Computed values

transition-state theory on r2SCAN+rVV10 run on Si0.5Ge0.5(100)-(2×1), with one H on each dimer atom, etch step (*Ge)(*GeH)(*Si)SiH + Cl2(g) → (*Ge)(*Si)SiHCl + *GeHCl (Cl2 breaking the Si-Ge dimer bond), at a site where one Si atom starts bonded to H at 1.49, Si at 2.36, Ge at 2.40, Ge at 2.45 Å, 1.22 nm² cell (remark: this method missed its lab check on barriers; a lower path may exist; one random arrangement of the alloy) finished: log10 of the rate of crossing the barrier in s⁻¹ (from the gas at 1 Torr, per free site, 25 °C) = 1.6, log10 of the rate of crossing the barrier in s⁻¹ (from the gas at 1 Torr, per free site, 250 °C) = 2.2, log10 of the rate of crossing the barrier in s⁻¹ (from the gas at 1 Torr, per free site, 600 °C) = 2.7, log10 of the rate constant of crossing the barrier in s⁻¹ (from the adsorbed state, 25 °C) = 7.5, log10 of the rate constant of crossing the barrier in s⁻¹ (from the adsorbed state, 250 °C) = 9.6, log10 of the rate constant of crossing the barrier in s⁻¹ (from the adsorbed state, 600 °C) = 10.8
transition-state theory on rev-vdW-DF2//r2SCAN+rVV10 run on F-terminated Si(100)-(2×1) (one F per dimer atom), etch step F2(g) → F (on a further Si) + F (on a further Si and its neighbour Si), with the surface's Si-Si parted (the first reaction of F2 near the C-Si dimer bond of (*Si)2(*SiF)CF; C in place of the reacting Si atom), 1.18 nm² cell (remark: r2SCAN+rVV10 missed its lab check on barriers; another bond may react more easily) finished: log10 of the rate of crossing the barrier in s⁻¹ (from the gas at 1 Torr, per free site, 250 °C) = 4.7, log10 of the rate of crossing the barrier in s⁻¹ (from the gas at 1 Torr, per free site, 600 °C) = 4.3
transition-state theory on r2SCAN+rVV10 run on a-SiO2 with 4.1 Si-CH3 groups/nm², etch step (*O)3Si(CH3) + HF(g) → (*O)3SiF + CH4(g) (HF replacing CH3), at the Si that starts bonded to O at 1.61, O at 1.64, O at 1.66 and C at 1.84 Å, whose 1.84 Å bond breaks, 1.45 nm² cell (remark: this method missed its lab check on barriers; may include the release of crowding strain; one patch of a glass that a learned potential made; one site of one small amorphous model) finished: log10 of the rate of crossing the barrier in s⁻¹ (from the gas at 1 Torr, per free site, 25 °C) = -22.8, log10 of the rate of crossing the barrier in s⁻¹ (from the gas at 1 Torr, per free site, 250 °C) = -12.0, log10 of the rate of crossing the barrier in s⁻¹ (from the gas at 1 Torr, per free site, 600 °C) = -6.2, log10 of the rate constant of crossing the barrier in s⁻¹ (from the adsorbed state, 25 °C) = -20.2, log10 of the rate constant of crossing the barrier in s⁻¹ (from the adsorbed state, 250 °C) = -6.6, log10 of the rate constant of crossing the barrier in s⁻¹ (from the adsorbed state, 600 °C) = 0.6